Relaxed structures from a DFT study of a Si vacancy near the interface of HfSiO4 on Si(001)

They can include metastable forms and reference structures, such as a clean host or a free molecule. Learned potentials proposed many of the starting structures, and made any amorphous part.

A periodic cell (H8Hf38O176Si245, charge +1, net moment 1 μB), relaxed in HSE06:
467
Lattice="10.8885 10.8885 0 -10.8885 10.8885 0 -1.2979 0.0441 32.6726" pbc="T T T"
O 1.178 3.933 0.112
O 3.587 6.817 0.111
O 1.171 14.821 0.123
O 3.584 17.709 0.109
O -1.649 12.314 0.179
O 9.239 12.312 0.172
Si 0.235 5.227 0.48
Si 4.815 5.769 0.454
Si 5.613 10.242 0.472
Si -5.276 10.25 0.473
Si 0.231 16.119 0.487
Si 4.811 16.661 0.458
Si -2.79 13.39 0.645
Si 8.099 13.388 0.639
Si 2.54 7.925 0.743
Si -3.479 8.66 0.663
Si 7.412 8.653 0.663
Si -0.546 11.233 0.725
Si 10.343 11.231 0.711
Si 2.536 18.82 0.738
Si 2.261 2.884 0.775
Si 2.248 13.773 0.798
Si -1.578 4.184 1.746
Si -4.459 6.877 1.821
Si 6.431 6.871 1.822
Si -4.416 12.133 1.781
Si 6.475 12.131 1.775
Si -1.582 15.073 1.756
Si 3.83 4.15 1.92
Si -7.059 9.529 1.875
Si 3.831 9.523 1.88
Si -1.72 9.578 1.916
Si 9.174 9.576 1.907
Si 3.827 15.043 1.927
Si 1.026 1.412 2.07
Si 1.091 6.729 2.078
Si 1.012 12.302 2.1
Si 1.091 17.624 2.078
Si -3.015 5.49 3.108
Si -3.021 16.375 3.119
Si -0.345 8.174 3.243
Si -5.712 13.572 3.171
Si 5.182 13.573 3.166
Si -0.346 19.067 3.244
Si -0.327 2.85 3.306
Si 5.107 8.145 3.311
Si -5.784 8.157 3.308
Si -8.434 10.884 3.253
Si -3.055 10.924 3.306
Si 2.456 10.877 3.261
Si 7.841 10.921 3.298
Si -0.349 13.742 3.332
Si 2.492 5.428 3.401
Si 2.489 16.326 3.407
Si -4.349 14.97 4.524
Si 6.551 14.974 4.511
Si -1.711 6.818 4.582
Si -4.411 9.543 4.644
Si 1.063 9.518 4.594
Si 6.49 9.533 4.634
Si -7.099 12.276 4.596
Si -1.713 12.323 4.648
Si 3.803 12.271 4.593
Si 9.208 12.319 4.619
Si -1.711 17.707 4.582
Si 1.065 20.417 4.589
Si 1.065 4.103 4.699
Si 3.802 6.819 4.725
Si 1.065 14.997 4.704
Si 3.801 17.726 4.724
Si -0.293 10.927 5.927
Si 10.598 10.925 5.934
Si 2.425 2.71 6.002
Si -0.326 5.49 5.977
Si -3.038 8.175 5.974
Si 2.403 8.187 6.016
Si 7.851 8.167 5.98
Si -5.77 10.92 5.991
Si 5.142 10.912 5.98
Si 2.437 13.599 5.99
Si -3.076 13.655 6.016
Si 7.865 13.661 5.974
Si -5.693 16.305 5.971
Si 5.205 16.319 5.951
Si -0.333 16.38 5.981
Si 2.4 19.098 6.017
Si -1.661 4.119 7.348
Si -4.372 6.807 7.347
Si 9.244 9.549 7.292
Si -1.659 9.567 7.283
Si 3.777 9.559 7.349
Si 1.065 12.245 7.337
Si 6.521 12.278 7.322
Si -7.097 14.976 7.334
Si -1.673 15 7.346
Si 3.821 14.977 7.303
Si 1.038 17.725 7.34
Si 1.054 1.36 7.355
Si 1.029 6.826 7.354
Si -7.127 9.579 7.375
Si -4.463 12.292 7.386
Si -4.372 17.683 7.353
Si -3.03 10.914 8.648
Si 2.436 16.343 8.636
Si -0.296 2.746 8.707
Si -3.008 5.472 8.722
Si 2.426 5.452 8.68
Si -5.751 8.183 8.692
Si -0.308 8.228 8.671
Si 5.143 8.176 8.69
Si 2.427 10.912 8.717
Si 7.894 10.895 8.664
Si -0.297 13.625 8.681
Si 5.174 13.638 8.679
Si -3.028 16.33 8.728
Si -0.321 19.083 8.689
Si -8.498 10.917 8.761
Si -5.855 13.627 8.799
Si -7.113 6.796 10.027
Si 3.761 6.823 10.045
Si -1.67 6.896 10.031
Si 6.537 9.538 10.029
Si -4.38 9.57 10.027
Si -1.685 12.263 10.02
Si 3.825 12.287 10.029
Si 1.101 14.987 10.011
Si -1.656 17.715 10.047
Si -1.646 1.366 10.059
Si -4.364 4.093 10.066
Si 1.065 4.113 10.072
Si -9.839 9.518 10.082
Si 1.062 9.539 10.056
Si -4.416 14.973 10.083
Si -7.283 12.311 10.232
Si -0.269 5.556 11.34
Si -3.011 2.71 11.421
Si -5.743 5.46 11.402
Si -8.481 8.122 11.407
Si -3.027 8.221 11.423
Si 2.429 8.19 11.428
Si -11.224 10.843 11.419
Si -0.32 10.907 11.366
Si 5.194 10.929 11.371
Si -5.736 10.954 11.381
Si -3.05 13.588 11.413
Si 2.493 13.665 11.377
Si -5.784 16.351 11.41
Si -0.262 16.352 11.356
Si -3.031 19.042 11.409
Si 2.17 2.785 11.725
Si -1.544 4.098 12.618
Si -7.03 9.495 12.641
Si 1.102 12.272 12.62
Si -4.364 6.8 12.746
Si 3.847 9.574 12.711
Si -1.652 14.996 12.655
Si 1.082 6.827 12.809
Si -1.657 9.574 12.783
Si -4.409 12.249 12.838
Si 6.511 12.24 12.82
Si 3.842 14.995 12.814
Si -4.42 17.705 12.771
Si 1.072 17.652 12.804
Si -1.679 20.401 12.787
Si -7.106 15.028 12.852
Si 0.175 2.723 13.552
Si -0.237 13.642 13.916
Si -2.959 5.372 14.028
Si 2.456 10.949 13.988
Si -3.04 16.285 14.034
Si -0.306 8.198 14.136
Si 5.205 8.289 14.139
Si -8.31 10.772 14.081
Si -0.33 19.012 14.123
Si 2.51 5.551 14.22
Si -5.712 8.216 14.155
Si -3.039 10.871 14.192
Si 7.908 10.894 14.177
Si 5.179 13.623 14.216
Si -5.726 13.661 14.22
Si 2.476 16.337 14.19
Si -1.328 1.492 14.992
Si 1.108 4.027 15.307
Si -1.581 12.338 15.28
Si -1.766 6.84 15.402
Si -9.753 9.504 15.351
Si 1.166 9.576 15.368
Si 1.055 14.915 15.4
Si -1.798 17.697 15.42
Si -4.21 4.025 15.526
Si -7.009 6.823 15.536
Si -7.211 12.296 15.456
Si 3.685 12.284 15.489
Si 3.896 6.93 15.55
Si -4.279 14.97 15.576
Si -4.345 9.481 15.651
Si 6.574 9.535 15.683
Si -0.442 5.304 16.508
Si -10.999 11.097 16.48
Si -2.364 2.927 16.645
Si -0.126 11.079 16.567
Si -0.491 16.181 16.569
Si -5.208 5.825 16.677
Si -5.244 16.789 16.701
Si -8.121 8.5 16.81
Si 2.755 8.565 16.808
Si -5.982 10.769 16.791
Si 4.917 10.814 16.814
Si -8.881 13.335 16.839
Si -2.526 13.853 16.794
Si -3.538 7.528 16.865
Si 2.014 13.327 16.869
Si -3.539 18.453 16.877
O -1.459 4.199 17.162
O -1.515 15.081 17.228
O -9.965 12.138 17.252
O 0.908 12.15 17.312
O -7.028 9.63 17.462
O 3.861 9.673 17.505
H -0.97 21.292 17.465
O 0.393 6.138 17.617
H -0.89 10.327 17.591
O 0.327 17.063 17.652
O -2.464 1.943 17.913
H -5.59 5.464 18.064
O -5.548 11.698 18.071
O 5.365 11.735 18.099
O -2.685 12.938 18.099
H -5.625 16.432 18.088
O -8.82 8.224 18.251
O 2.076 8.234 18.254
O -8.533 13.845 18.325
O 2.356 13.858 18.353
O -3.241 7.538 18.471
O -3.231 18.434 18.483
Hf 0.604 7.152 19.259
Hf 0.6 18.044 19.291
O -7.725 11.532 19.596
O 3.162 11.548 19.616
Si -6.094 11.89 19.582
Si 4.79 11.904 19.597
O -0.951 8.549 19.744
O -0.951 19.445 19.745
O -11.175 11.316 19.789
O -0.319 11.332 19.819
Hf -2.022 1.695 19.865
Hf -7.677 9.427 19.93
Hf 3.204 9.433 19.894
O -1.066 5.877 19.953
O -6.722 7.738 20.028
O 4.159 7.745 20.045
Hf -2.047 12.611 19.956
Hf -9.342 13 19.987
Hf 1.534 13.004 19.996
O -1.06 16.773 20
O -0.09 3.257 20.118
O 7.513 11.287 20.243
O -5.791 13.342 20.194
O 5.099 13.347 20.225
O -0.108 14.149 20.154
O -6.53 15.949 20.237
O 4.367 15.946 20.247
O -2.541 3.61 20.32
O 1.967 6.261 20.281
Hf -2.632 7.29 20.347
O -9.601 9.193 20.339
O 1.283 9.218 20.325
O -3.385 11.284 20.294
O 1.978 17.138 20.285
O -2.551 14.531 20.44
Hf -2.63 18.183 20.354
Si -0.218 9.835 20.487
O -5.681 10.543 20.454
O 5.21 10.55 20.453
Si -0.208 20.721 20.484
Si -1.173 4.377 20.657
Si 3.533 6.388 20.704
Si -1.166 15.28 20.718
Si 3.542 17.273 20.704
Si -6.615 14.522 20.991
Si 4.263 14.522 21.007
O -8.157 14.078 21.07
O 2.721 14.083 21.086
O 7.611 9.001 21.245
O -3.286 8.986 21.25
Si -4.259 10.363 21.432
Si 6.637 10.374 21.406
O -3.818 6.223 21.643
O -3.821 17.128 21.65
O -9.482 11.844 21.866
O 1.388 11.845 21.878
O -1.541 1.649 22.037
O 3.18 9.778 22.045
O -0.617 9.902 22.044
O -0.606 20.796 22.038
O -7.702 9.777 22.053
O -1.56 12.543 22.1
O -0.97 4.72 22.236
O -7.248 6.625 22.276
O 3.634 6.61 22.279
O -1.579 7.356 22.307
O -0.927 15.63 22.289
O -1.585 18.259 22.33
O -5.961 14.773 22.483
O 4.914 14.775 22.502
O -5.139 9.244 22.592
O 5.751 9.255 22.585
O -3.968 11.454 22.646
O 6.933 11.474 22.606
Si -8.211 11.2 22.713
Si 2.661 11.192 22.712
O -7.053 12.261 22.92
O 3.813 12.258 22.931
Si -2.868 12.555 23.12
Si 8.047 12.568 23.064
Si -1.217 6.026 23.174
Hf -3.521 8.002 23.179
Si -1.218 16.938 23.208
Hf -3.533 18.908 23.177
O -3.5 3.129 23.311
Hf -4.309 5.031 23.323
Hf -6.73 8.197 23.347
Hf 4.146 8.206 23.323
Hf -11.064 11.286 23.287
Hf -0.19 11.274 23.303
Hf -4.316 15.936 23.325
O -3.545 13.997 23.366
O -5.131 6.967 23.886
O 5.75 6.976 23.879
O -2.614 5.915 24.031
O -8.781 7.995 24.031
O 2.099 7.989 24.014
O -2.625 16.804 24.044
O 0.079 6.159 24.103
O -9.04 10.91 24.084
O 1.836 10.893 24.086
Hf -6.308 13.589 24.2
Hf 4.544 13.592 24.206
O 0.059 17.089 24.157
O -1.981 11.88 24.344
O 8.924 11.898 24.302
O -3.024 9.13 24.647
O 7.86 9.152 24.642
Si 1.344 6.812 24.85
O -0.243 10.027 24.945
Si 1.345 17.719 24.88
O -0.234 20.932 24.934
O -5.222 12.206 25.021
O 5.67 12.227 25.004
O -5.251 4.381 25.155
O 2.438 5.666 25.213
O -6.916 9.227 25.182
O 3.962 9.214 25.169
O -5.255 15.283 25.157
O 2.431 16.562 25.231
O -7.868 14.018 25.327
O 2.993 14.021 25.342
Hf -9.149 9.447 25.719
Hf 1.727 9.427 25.714
Hf -2.031 10.318 25.8
Hf 8.863 10.34 25.781
Si 2.529 4.396 26.211
O 0.931 7.672 26.156
Si 2.515 15.29 26.226
O 0.948 18.588 26.183
Si -4.982 11.996 26.582
Si 5.904 12 26.563
Si -6.375 9.29 26.713
Si 4.509 9.286 26.696
O 1.076 4.275 26.938
O -3.451 11.565 26.916
O 7.436 11.574 26.899
O -1.068 1.184 26.953
O -1.068 12.059 26.965
O 1.065 15.17 26.955
O -5.26 8.179 27.086
O 5.631 8.183 27.073
O -5.839 10.751 27.093
O 5.042 10.753 27.061
Hf -5.182 4.431 27.214
O 1.184 10.632 27.199
O -9.699 10.653 27.195
Hf -5.177 15.324 27.213
O -5.252 13.398 27.299
O 5.628 13.394 27.296
O -1.92 9.177 27.415
O -7.297 15.507 27.446
O -1.913 20.083 27.396
O -7.746 9.127 27.535
O 3.144 9.117 27.527
O 3.587 15.507 27.453
O -3.27 4.726 27.744
O -3.264 15.612 27.746
Si -10.691 11.673 27.82
Si 0.201 11.659 27.827
O -9.771 12.907 28.406
O 1.122 12.897 28.408
Si -5.108 7.659 28.639
Si 5.785 7.661 28.624
O -5.709 17.04 28.647
O -5.715 6.15 28.657
Hf -2.488 11.986 28.68
Hf 8.397 11.99 28.667
Hf 0.591 4.101 28.779
Hf 0.59 14.979 28.796
O -1.328 3.213 28.878
Si -2.425 8.896 28.914
O -1.329 14.095 28.891
Si -2.42 19.789 28.892
Si -2.249 4.599 28.99
O -3.525 7.695 29.008
Si -2.25 15.483 28.996
O -3.517 18.586 28.984
O -0.931 5.607 29.073
O -7.369 11.735 29.089
O 3.52 11.725 29.089
O -0.93 16.489 29.082
O -11.488 11.194 29.181
O -0.595 11.187 29.192
O -3.048 10.273 29.477
O 7.839 10.273 29.458
O -6.005 8.568 29.605
O 4.891 8.567 29.595
Si -8.598 12.587 29.591
Si 2.293 12.579 29.594
O -5.639 14.708 29.56
O 5.25 14.705 29.557
Hf 3.674 5.044 29.714
O 1.607 5.717 29.65
Hf -7.554 9.786 29.697
Hf 3.336 9.776 29.692
Hf 3.673 15.93 29.721
O 1.605 16.6 29.663
O -1.101 8.506 29.836
O -3.72 12.966 29.784
O 7.17 12.967 29.779
O -1.098 19.395 29.818
O -9.291 8.79 29.942
O 1.596 8.788 29.941
O -8.495 14.2 29.893
O 2.396 14.192 29.899
O -3.167 4.548 30.334
O -3.169 15.435 30.338
Si -4.34 3.398 30.433
Hf 0.16 7.013 30.414
Si -4.342 14.285 30.437
Hf 0.157 17.9 30.416
O -9.335 11.564 30.619
O 1.557 11.564 30.629
Hf -10.717 10.103 30.746
Hf 0.175 10.103 30.761
O 3.955 5.386 31.607
O 3.831 10.248 31.596
O -7.056 10.263 31.597
O 3.955 16.271 31.614
O -0.95 6.094 31.748
O -0.952 16.982 31.753
H -4.346 8.3 31.971
H 6.54 8.29 31.969
O -4.769 14.071 31.972
O 6.12 14.071 31.967
O 0.403 8.42 32.072
O -11.937 10.783 32.076
O -1.039 10.786 32.094
O 0.397 19.311 32.068
H -9.234 13.116 32.347
H 1.635 13.1 32.376

A periodic cell (H8Hf38O176Si245), relaxed in HSE06:
467
Lattice="10.8885 10.8885 0 -10.8885 10.8885 0 -1.2979 0.0441 32.6726" pbc="T T T"
O 1.194 3.935 0.123
O 3.601 6.822 0.12
O 1.189 14.826 0.138
O 3.598 17.711 0.122
O -1.626 12.318 0.2
O 9.256 12.313 0.18
Si 0.247 5.227 0.493
Si 4.828 5.772 0.463
Si -5.266 10.25 0.478
Si 5.625 10.243 0.479
Si 0.242 16.12 0.501
Si 4.824 16.661 0.468
Si 8.114 13.387 0.65
Si -3.465 8.662 0.678
Si 7.427 8.657 0.675
Si -0.527 11.234 0.746
Si 10.358 11.231 0.722
Si -2.774 13.391 0.659
Si 2.547 18.821 0.744
Si 2.276 2.886 0.788
Si 2.55 7.928 0.751
Si 2.266 13.777 0.813
Si -1.564 4.182 1.76
Si -4.444 6.876 1.835
Si 6.446 6.875 1.833
Si -4.403 12.134 1.791
Si 6.492 12.131 1.789
Si -1.569 15.077 1.772
Si 3.845 4.154 1.933
Si -7.049 9.53 1.883
Si 3.845 9.525 1.891
Si -1.706 9.578 1.935
Si 9.188 9.579 1.923
Si 3.845 15.045 1.946
Si 1.041 1.412 2.082
Si 1.105 6.73 2.089
Si 1.036 12.306 2.12
Si 1.103 17.628 2.09
Si -2.998 5.489 3.127
Si -3.005 16.383 3.138
Si -5.697 13.575 3.185
Si 5.204 13.575 3.186
Si -0.311 2.849 3.322
Si -5.773 8.158 3.319
Si -0.329 8.174 3.262
Si 5.125 8.152 3.325
Si -8.42 10.886 3.268
Si -3.044 10.926 3.321
Si 2.487 10.884 3.284
Si 7.859 10.925 3.316
Si -0.333 13.746 3.348
Si -0.33 19.072 3.261
Si 2.507 5.431 3.416
Si 2.503 16.331 3.42
Si -4.336 14.977 4.537
Si 6.574 14.97 4.536
Si -1.693 6.814 4.603
Si 1.08 9.529 4.606
Si -7.085 12.278 4.613
Si 3.844 12.268 4.628
Si 9.229 12.319 4.642
Si -1.691 17.715 4.605
Si 1.081 20.42 4.61
Si 1.082 4.103 4.716
Si 3.817 6.826 4.737
Si -4.4 9.544 4.659
Si 6.512 9.536 4.656
Si -1.703 12.33 4.661
Si 1.083 14.999 4.721
Si 3.815 17.728 4.74
Si -0.285 10.935 5.939
Si -0.268 0.04 5.962
Si 2.44 2.711 6.023
Si -2.994 2.773 6.006
Si -0.305 5.485 6.004
Si -3.026 8.174 5.987
Si 2.426 8.206 6.025
Si 7.876 8.179 6.009
Si -5.76 10.92 6.01
Si 5.202 10.92 6.031
Si 2.457 13.594 6.002
Si -3.068 13.66 6.033
Si -5.678 16.313 5.986
Si 5.219 16.318 5.965
Si -0.314 16.384 6.002
Si 2.416 19.1 6.038
Si -1.659 9.582 7.292
Si -7.086 14.989 7.348
Si 3.846 14.96 7.314
Si -1.613 20.441 7.333
Si -1.632 4.106 7.389
Si -4.357 6.802 7.361
Si 1.046 6.852 7.356
Si -7.115 9.58 7.4
Si 3.805 9.57 7.368
Si -9.812 12.249 7.388
Si 1.077 12.248 7.35
Si -4.465 12.303 7.406
Si 6.608 12.268 7.401
Si -1.662 15.004 7.361
Si -4.355 17.691 7.37
Si 1.06 17.724 7.366
Si 2.453 16.318 8.644
Si -2.989 5.471 8.738
Si 2.451 5.497 8.677
Si -5.742 8.171 8.706
Si -0.301 8.248 8.671
Si 5.181 8.201 8.711
Si -3.042 10.915 8.666
Si 2.444 10.919 8.731
Si -0.294 13.622 8.697
Si 5.209 13.632 8.699
Si -3.02 16.33 8.745
Si -0.296 19.079 8.723
Si -0.253 2.746 8.765
Si -8.487 10.908 8.799
Si 8.028 10.916 8.79
Si -5.865 13.633 8.824
Si -7.076 6.743 10.028
Si -1.675 6.932 10.03
Si -4.408 9.584 10.05
Si -1.693 12.264 10.032
Si 3.847 12.288 10.044
Si 1.107 14.979 10.027
Si -4.313 4.062 10.088
Si 1.088 4.183 10.068
Si 3.786 6.854 10.055
Si -9.798 9.476 10.128
Si 1.067 9.552 10.064
Si 6.587 9.551 10.061
Si -4.418 14.981 10.097
Si -1.643 17.707 10.066
Si -1.431 1.331 10.26
Si -7.31 12.337 10.27
Si -0.275 5.604 11.331
Si -5.704 5.429 11.415
Si -8.436 8.054 11.403
Si -3.043 8.235 11.427
Si 2.439 8.209 11.437
Si -5.797 10.935 11.414
Si -0.326 10.91 11.375
Si 5.224 10.938 11.388
Si -3.073 13.576 11.426
Si 2.504 13.658 11.389
Si -0.263 16.335 11.379
Si -5.766 16.382 11.422
Si -2.978 19.06 11.44
Si -2.94 2.698 11.457
Si 2.139 2.878 11.732
Si -10.86 10.816 11.747
Si -1.551 4.172 12.635
Si 1.102 12.269 12.628
Si -7.125 9.499 12.689
Si 3.863 9.586 12.72
Si -1.668 14.978 12.664
Si -4.388 6.829 12.76
Si 1.079 6.854 12.814
Si -1.675 9.585 12.791
Si -4.455 12.244 12.843
Si 6.546 12.241 12.841
Si 3.853 14.984 12.824
Si 1.071 17.639 12.821
Si -4.392 17.722 12.784
Si -1.604 20.388 12.832
Si -7.104 15.066 12.85
Si 0.174 2.842 13.539
Si -8.806 10.821 13.661
Si -0.25 13.625 13.923
Si -2.976 5.42 14.033
Si 2.463 10.953 13.996
Si -3.078 16.241 14.048
Si -5.758 8.225 14.136
Si -0.316 8.218 14.143
Si 5.22 8.3 14.148
Si 2.506 5.579 14.224
Si -3.077 10.869 14.195
Si 7.95 10.895 14.19
Si -5.827 13.613 14.222
Si 5.196 13.621 14.225
Si 2.477 16.32 14.197
Si -0.345 18.958 14.19
Si -1.299 1.532 14.972
Si 1.098 4.076 15.327
Si -9.763 9.498 15.336
Si -7.439 12.178 15.258
Si -1.601 12.32 15.281
Si -1.787 6.878 15.417
Si 1.168 9.585 15.376
Si 1.046 14.901 15.4
Si -1.831 17.641 15.438
Si -4.204 4.044 15.525
Si -7.018 6.814 15.541
Si 3.898 6.945 15.549
Si 3.693 12.286 15.497
Si -4.411 9.496 15.648
Si -4.345 14.922 15.578
Si 6.594 9.538 15.693
Si -0.458 5.34 16.509
Si -11.015 11.099 16.464
Si -2.355 2.949 16.633
Si -0.131 11.08 16.573
Si -0.517 16.14 16.579
Si -5.213 5.832 16.68
Si -6.113 10.784 16.695
Si -5.265 16.771 16.702
Si -8.164 8.485 16.772
Si 2.759 8.571 16.811
Si 4.927 10.814 16.819
Si -8.908 13.312 16.788
Si -2.565 13.827 16.787
Si -3.572 7.561 16.863
Si 2.011 13.325 16.869
Si -3.559 18.433 16.88
O -1.462 4.223 17.168
O -1.539 15.038 17.238
O -10.017 12.154 17.288
O 0.901 12.153 17.326
H -1.036 21.323 17.427
O -7.086 9.624 17.462
O 3.867 9.677 17.518
O 0.379 6.173 17.62
H -0.886 10.32 17.598
O 0.303 17.015 17.668
O -2.474 1.964 17.902
O -5.674 11.749 17.962
H -5.583 5.465 18.069
O 5.364 11.741 18.106
O -2.724 12.915 18.096
H -5.657 16.43 18.09
O -8.846 8.189 18.227
O 2.087 8.239 18.264
O -8.506 13.82 18.27
O 2.354 13.859 18.355
O -3.265 7.559 18.471
O -3.256 18.421 18.49
Hf 0.6 7.164 19.265
Hf 0.582 18.031 19.279
Si -6.134 11.894 19.507
O -7.758 11.522 19.58
O 3.154 11.547 19.618
Si 4.782 11.904 19.599
O -0.959 8.556 19.741
O -0.967 19.435 19.738
Hf -2.036 1.702 19.845
Hf -7.696 9.412 19.846
O -11.201 11.312 19.773
O -0.317 11.338 19.818
O -1.073 5.883 19.948
Hf 3.2 9.429 19.882
Hf -2.052 12.613 19.939
Hf -9.357 12.991 19.916
O -6.742 7.727 20.016
Hf 1.52 12.998 19.983
O -1.082 16.769 20.005
O -0.102 3.259 20.092
O 4.156 7.746 20.066
O -5.809 13.332 20.15
O -0.123 14.146 20.149
O 7.502 11.29 20.237
O 5.088 13.345 20.233
O -6.542 15.948 20.23
O 4.345 15.94 20.245
O -2.55 3.615 20.319
O 1.96 6.264 20.29
Hf -2.641 7.293 20.329
O -9.612 9.199 20.302
O 1.276 9.221 20.324
O -3.373 11.272 20.271
O 1.954 17.133 20.291
O -5.68 10.547 20.37
O -2.566 14.526 20.44
Hf -2.643 18.182 20.351
Si -0.225 9.84 20.483
O 5.201 10.548 20.453
Si -0.22 20.718 20.463
Si -1.178 4.379 20.645
Si 3.526 6.383 20.711
Si -1.18 15.276 20.718
Si 3.52 17.269 20.697
O -8.173 14.062 21.02
Si -6.632 14.506 20.958
Si 4.243 14.519 21.006
O 2.704 14.073 21.086
O -3.299 8.987 21.232
O 7.602 9.002 21.246
Si -4.277 10.368 21.388
Si 6.631 10.376 21.4
O -3.829 6.227 21.635
O -3.839 17.129 21.65
O -9.501 11.847 21.835
O 1.375 11.844 21.881
O -1.552 1.652 22.028
O -7.709 9.776 22.007
O 3.171 9.779 22.047
O -0.628 9.903 22.04
O -0.612 20.791 22.021
O -1.573 12.542 22.096
O -0.972 4.725 22.225
O -7.262 6.622 22.27
O 3.629 6.596 22.288
O -1.594 7.361 22.304
O -0.937 15.624 22.289
O -1.6 18.255 22.337
O -5.977 14.756 22.456
O 4.896 14.779 22.501
O -5.158 9.255 22.555
O 5.743 9.254 22.587
O -3.994 11.461 22.61
O 6.924 11.475 22.602
Si -8.227 11.194 22.666
Si 2.649 11.191 22.712
O -7.071 12.255 22.901
O 3.801 12.257 22.94
Si -2.89 12.55 23.103
Si 8.037 12.573 23.054
Si -1.23 6.028 23.165
Hf -3.541 8.013 23.155
Si -1.233 16.93 23.209
Hf -3.544 18.908 23.178
O -3.52 3.13 23.303
Hf -4.322 5.043 23.309
Hf -6.754 8.214 23.312
Hf 4.134 8.206 23.317
Hf -11.072 11.289 23.259
Hf -0.205 11.277 23.296
Hf -4.335 15.934 23.309
O -3.567 13.991 23.356
O -5.147 6.981 23.864
O 5.74 6.976 23.88
O -2.626 5.907 24.022
O -8.799 7.994 24.012
O 2.087 7.988 24.01
O -9.049 10.897 24.044
O -2.641 16.788 24.041
O 0.064 6.163 24.1
O 1.823 10.892 24.086
Hf -6.319 13.577 24.174
Hf 4.544 13.593 24.202
O 0.043 17.082 24.161
O -2.01 11.869 24.332
O 8.915 11.902 24.293
O -3.043 9.128 24.64
O 7.855 9.15 24.645
Si 1.332 6.811 24.846
O -0.257 10.027 24.94
Si 1.333 17.721 24.872
O -0.24 20.941 24.921
O -5.228 12.206 25.012
O 5.67 12.229 25.006
O -5.268 15.279 25.147
O -5.254 4.389 25.156
O 2.425 5.665 25.211
O -6.929 9.218 25.171
O 3.95 9.211 25.169
O 2.42 16.568 25.233
O -7.871 14.018 25.315
O 2.995 14.027 25.34
Hf 1.717 9.428 25.708
Hf -9.16 9.455 25.692
Hf -2.046 10.313 25.79
Hf 8.861 10.349 25.771
Si 2.528 4.392 26.204
O 0.922 7.672 26.153
Si 2.515 15.295 26.225
O 0.939 18.598 26.171
Si -4.99 11.994 26.572
Si 5.901 12.002 26.564
Si -6.387 9.284 26.703
Si 4.501 9.285 26.696
O 1.079 4.268 26.94
O -3.46 11.559 26.913
O 7.436 11.58 26.902
O -1.067 1.189 26.953
O -1.075 12.057 26.963
O 1.066 15.168 26.958
O -5.267 8.177 27.081
O 5.621 8.178 27.07
O -5.85 10.748 27.076
O 5.044 10.75 27.058
Hf -5.183 4.432 27.209
O 1.178 10.634 27.193
O -9.689 10.672 27.167
Hf -5.181 15.32 27.196
O -5.254 13.394 27.296
O 5.62 13.395 27.298
O -1.92 9.177 27.412
O -7.295 15.504 27.439
O -1.911 20.094 27.392
O -7.751 9.124 27.536
O 3.139 9.12 27.532
O 3.587 15.51 27.453
O -3.269 4.72 27.744
O -3.267 15.608 27.74
Si -10.686 11.674 27.812
Si 0.194 11.657 27.825
O -9.769 12.906 28.411
O 1.116 12.893 28.41
Si -5.109 7.657 28.633
Si 5.785 7.657 28.62
O -5.705 17.033 28.646
O -5.712 6.146 28.657
Hf -2.493 11.981 28.675
Hf 8.403 11.987 28.667
Hf 0.595 4.1 28.782
Hf 0.588 14.978 28.797
O -1.324 3.21 28.882
Si -2.424 8.892 28.911
O -1.331 14.092 28.885
Si -2.416 19.79 28.887
Si -2.248 4.596 28.991
O -3.524 7.692 28.999
Si -2.253 15.48 28.99
O -3.516 18.588 28.974
O -0.93 5.605 29.076
O -7.369 11.733 29.092
O 3.516 11.721 29.09
O -0.933 16.487 29.081
O -11.478 11.183 29.172
O -0.599 11.183 29.193
O -3.05 10.267 29.475
O 7.845 10.272 29.462
O -6 8.565 29.604
O 4.892 8.56 29.595
Si -8.597 12.585 29.595
Si 2.289 12.576 29.595
O -5.642 14.698 29.573
O 5.249 14.701 29.569
Hf 3.681 5.041 29.72
O 1.609 5.717 29.655
Hf -7.549 9.782 29.697
Hf 3.34 9.773 29.7
Hf 3.676 15.926 29.727
O 1.603 16.597 29.669
O -1.102 8.503 29.838
O -3.718 12.962 29.787
O 7.174 12.966 29.777
O -1.097 19.39 29.816
O -9.287 8.792 29.942
O 1.597 8.79 29.946
O -8.492 14.199 29.896
O 2.395 14.19 29.897
O -3.165 4.546 30.334
O -3.17 15.434 30.332
Si -4.335 3.394 30.438
Hf 0.162 7.011 30.422
Si -4.339 14.281 30.443
Hf 0.155 17.895 30.422
O -9.334 11.566 30.625
O 1.554 11.564 30.633
Hf -10.713 10.101 30.748
Hf 0.174 10.102 30.765
O 3.961 5.388 31.612
O 3.841 10.25 31.602
O -7.047 10.259 31.6
O 3.957 16.27 31.619
O -0.942 6.09 31.756
O -0.948 16.977 31.76
H -4.33 8.301 31.985
H 6.557 8.295 31.982
O -4.75 14.068 31.982
O 6.134 14.066 31.974
O 0.412 8.418 32.077
O -11.927 10.78 32.082
O -1.027 10.785 32.11
O 0.407 19.305 32.069
H -9.218 13.12 32.36
H 1.652 13.106 32.388
